compound  system  method  remark  result
a-GaZnO (Ga:Zn = 5:1)  O atom (of those within 4 Å) whose 1s level changes most at an O vacancy (charge 0)  r²SCAN with half a core hole  such values missed their lab check; a learned potential made the glass; some sites include a lasting rearrangement of the glass  mean O K-edge absorption onset over the 7 sites bonded to 3 Ga (cross-section threshold 0.25 Mb, 1 eV broadening, calibrated to the measured ZnO peak) 532.62 eV; mean O K-edge onset energy of the 3 sites coordinated by 3 Ga and 1 Zn (at a cross section of 0.25 Mb, 1 eV broadening, aligned to the experimental ZnO peak) 532.40 eV; centroid of the O K-edge X-ray absorption spectrum between 528 and 548 eV, broadened by 1 eV, aligned to the experimental peak of ZnO and averaged over 32 sites 539.12 eV; normalized first moment of the O K-edge XAS over 528–548 eV (1 eV broadening, energy axis aligned to the experimental ZnO peak, lowest of 32 sites) 538.59 eV; max E_centroid across 32 sites for O K-edge XAS (528–548 eV, 1 eV broadening, calibrated on the measured ZnO peak) 539.56 eV; 1-standard-deviation spread in the center of gravity of the O K-edge absorption spectrum over 32 sites 0.26 eV
amorphous In-Zn oxide (In:Zn = 1:5)  O atom (neighbours Zn at 1.92 Å (which has 4 O), Zn at 1.93 Å (4 O), Zn at 1.98 Å (4 O), Zn at 2.11 Å (5 O)), defect-free, quenched sample 6, 1 eV broadening, energy scale calibrated to ZnO's measured peak  LAK with a full core hole on r²SCAN geometries  such values missed their lab check; a learned potential made the glass  O K-edge XANES onset energy at σ = 0.25 Mb 531.72 eV; O K-edge absorption centroid position in the 528–548 eV window 538.57 eV; O K-edge NEXAFS peak position (1st of 3) 534.5 eV; energy of the 2nd of 3 peaks in the O K-edge XANES 537.5 eV; oxygen K-edge NEXAFS peak position (3rd peak out of 3) 540.3 eV
a-GaZnO (Ga:Zn = 1:1)  O atom (neighbours Ga at 1.85 Å (which has 4 O), Ga at 1.94 Å (5 O), Ga at 2.01 Å (5 O)), defect-free, quenched sample 2, 1 eV broadening, energy scale calibrated to ZnO's measured peak  LAK with a full core hole on r²SCAN geometries  such values missed their lab check; a learned potential made the glass  O K-edge XANES onset energy at σ = 0.25 Mb 532.42 eV; O K-edge absorption centroid position in the 528–548 eV window 538.82 eV; O K-edge NEXAFS peak position (1st of 4) 534.0 eV; energy of the 2nd of 4 peaks in the O K-edge XANES 536.9 eV; oxygen K-edge NEXAFS peak position (3rd peak out of 4) 540.1 eV; energy of the 4th of 4 peaks in the oxygen K-edge X-ray absorption spectrum 541.5 eV
amorphous In-Ga-Zn oxide (In:Ga:Zn = 3:1:1)  O atom (neighbours Zn at 2.10 Å (which has 4 O), In at 2.10 Å (5 O), In at 2.18 Å (5 O), In at 2.24 Å (6 O)), defect-free, quenched sample 5, 1 eV broadening, energy scale calibrated to ZnO's measured peak  LAK with a full core hole on r²SCAN geometries  such values missed their lab check; a learned potential made the glass  O K-edge XANES onset energy at σ = 0.25 Mb 531.14 eV; O K-edge absorption centroid position in the 528–548 eV window 538.62 eV; O K-edge NEXAFS peak position (1st of 4) 533.5 eV; energy of the 2nd of 4 peaks in the O K-edge XANES 537.8 eV; oxygen K-edge NEXAFS peak position (3rd peak out of 4) 539.8 eV; energy of the 4th of 4 peaks in the oxygen K-edge X-ray absorption spectrum 545.4 eV
a-InGaZnO (In:Ga:Zn = 5:1:6)  O atom (neighbours Zn at 1.96 Å (which has 4 O), Zn at 1.98 Å (4 O), Zn at 2.03 Å (5 O), In at 2.14 Å (5 O)), defect-free, quenched sample 7, 1 eV broadening, energy scale calibrated to ZnO's measured peak  r²SCAN with half a core hole  such values missed their lab check; a learned potential made the glass  O K-edge XANES onset energy at σ = 0.25 Mb 532.08 eV; O K-edge absorption centroid position in the 528–548 eV window 538.85 eV; O K-edge NEXAFS peak position (1st of 2) 534.5 eV; energy of the 2nd of 2 peaks in the O K-edge XANES 546.6 eV
a-InGaZnO (In:Ga:Zn = 2:1:3)  O atom (neighbours Zn at 1.94 Å (which has 4 O), Ga at 1.99 Å (5 O), Zn at 2.16 Å (5 O), In at 2.27 Å (6 O)), defect-free, quenched sample 6, 1 eV broadening, energy scale calibrated to ZnO's measured peak  r²SCAN with a full core hole  such values missed their lab check; a learned potential made the glass  O K-edge XANES onset energy at σ = 0.25 Mb 532.00 eV; O K-edge absorption centroid position in the 528–548 eV window 538.43 eV; O K-edge NEXAFS peak position (1st of 2) 533.9 eV; energy of the 2nd of 2 peaks in the O K-edge XANES 538.6 eV
a-InGaZnO (In:Ga:Zn = 1:4:1)  hydroxyl's O at interstitial H (charge +1)  LAK with a full core hole on r²SCAN geometries  such values missed their lab check; a learned potential made the glass; some sites include a lasting rearrangement of the glass  mean of 32 site-resolved O K-edge NEXAFS onsets (threshold of 0.25 Mb, spectra broadened by 1 eV and calibrated to the experimental peak of ZnO) 533.81 eV; photon energy at which the O K-edge absorption cross-section rises to 0.25 Mb (lowest of 32 sites, 1 eV broadening, calibrated on the experimental ZnO peak) 532.88 eV; photon energy at which the O K-edge absorption cross-section rises to 0.25 Mb (highest of 32 sites, 1 eV broadening, calibrated on the experimental ZnO peak) 534.49 eV; 1σ spread in the O K-edge onset energy across 32 sites 0.34 eV; mean O K-edge absorption onset over the 7 sites bonded to 2 Ga (cross-section threshold 0.25 Mb, 1 eV broadening, calibrated to the measured ZnO peak) 534.00 eV; mean O K-edge onset energy of the 6 sites coordinated by 1 Ga and 1 Zn (at a cross section of 0.25 Mb, 1 eV broadening, aligned to the experimental ZnO peak) 533.91 eV
low-density a-InGaZnO4 (ρ = 5.53 g/cm³)  O atom (of a hydroxyl; neighbours In at 2.09 Å (which has 5 O), In at 2.18 Å (5 O); H at 0.968 Å; 0.97 Å from the defect) at interstitial H (charge +1; as a hydroxyl; nearest metals In at 2.5 Å, In at 2.6 Å, Ga at 2.9 Å, In at 3.2 Å and In at 3.5 Å), 1 eV broadening, energy scale calibrated to ZnO's measured peak  LAK with a full core hole on r²SCAN geometries  such values missed their lab check; a learned potential made the glass  O K-edge XANES onset energy at σ = 0.25 Mb 532.95 eV; O K-edge absorption centroid position in the 528–548 eV window 539.11 eV; O K-edge NEXAFS peak position (1st of 3) 534.9 eV; energy of the 2nd of 3 peaks in the O K-edge XANES 538.5 eV; oxygen K-edge NEXAFS peak position (3rd peak out of 3) 541.9 eV
amorphous In-Ga oxide (In:Ga = 1:2)  O atom (neighbours In at 2.06 Å (which has 5 O), Ga at 2.06 Å (5 O), Ga at 2.07 Å (5 O), In at 2.23 Å (6 O)), defect-free, quenched sample 5, 1 eV broadening, energy scale calibrated to ZnO's measured peak  r²SCAN with half a core hole  such values missed their lab check; a learned potential made the glass  O K-edge XANES onset energy at σ = 0.25 Mb 531.91 eV; O K-edge absorption centroid position in the 528–548 eV window 538.79 eV; O K-edge NEXAFS peak position (1st of 2) 533.8 eV; energy of the 2nd of 2 peaks in the O K-edge XANES 541.2 eV
a-InGaZnO (In:Ga:Zn = 3:2:1)  O atom (neighbours In at 2.02 Å (which has 4 O), In at 2.09 Å (5 O), In at 2.16 Å (5 O); 2.61 Å from the defect) at an O vacancy (charge 0; the missing O was bonded to 1 In, 1 Ga and 1 Zn; nearest metals Zn at 1.6 Å, Ga at 1.6 Å, In at 2.2 Å, Ga at 3.2 Å and Ga at 3.7 Å), 1 eV broadening, energy scale calibrated to ZnO's measured peak  LAK with a full core hole on r²SCAN geometries  such values missed their lab check; a learned potential made the glass  O K-edge XANES onset energy at σ = 0.25 Mb 530.99 eV; O K-edge absorption centroid position in the 528–548 eV window 538.20 eV; O K-edge NEXAFS peak position (1st of 3) 532.2 eV; energy of the 2nd of 3 peaks in the O K-edge XANES 533.3 eV; oxygen K-edge NEXAFS peak position (3rd peak out of 3) 538.4 eV
amorphous In-Ga oxide (In:Ga = 1:5)  O atom (neighbours Ga at 1.89 Å (which has 4 O), Ga at 1.92 Å (4 O), In at 2.25 Å (5 O), In at 2.53 Å (5 O); 2.51 Å from the defect) at an O vacancy (charge +2; the missing O was bonded to 1 In and 3 Ga; nearest metals In at 2.0 Å, Ga at 2.2 Å, Ga at 2.4 Å, Ga at 2.8 Å and Ga at 3.3 Å), 1 eV broadening, energy scale calibrated to ZnO's measured peak  LAK with a full core hole on r²SCAN geometries  such values missed their lab check; a learned potential made the glass; includes a lasting rearrangement of the glass  O K-edge XANES onset energy at σ = 0.25 Mb 532.27 eV; O K-edge absorption centroid position in the 528–548 eV window 538.39 eV; O K-edge NEXAFS peak position (1st of 3) 533.3 eV; energy of the 2nd of 3 peaks in the O K-edge XANES 537.2 eV; oxygen K-edge NEXAFS peak position (3rd peak out of 3) 540.2 eV
a-GaZnO (Ga:Zn = 2:1)  O atom (neighbours Ga at 1.83 Å (which has 4 O), Ga at 1.93 Å (4 O), Ga at 2.11 Å (5 O); 1.51 Å from the defect) at an O vacancy (charge +2; the missing O was bonded to 3 Ga; nearest metals Ga at 1.9 Å, Ga at 1.9 Å, Ga at 2.1 Å, Ga at 3.2 Å and Zn at 3.5 Å), 1 eV broadening, energy scale calibrated to ZnO's measured peak  r²SCAN with half a core hole  such values missed their lab check; a learned potential made the glass; includes a lasting rearrangement of the glass  O K-edge XANES onset energy at σ = 0.25 Mb 532.52 eV; O K-edge absorption centroid position in the 528–548 eV window 538.72 eV; O K-edge NEXAFS peak position (1st of 2) 534.7 eV; energy of the 2nd of 2 peaks in the O K-edge XANES 540.6 eV